Crystal & Space group & Functional & V/N [Å³/atom] \\
\hline
Ba₂LaAu & P4/mmm & AM05 & 38 \\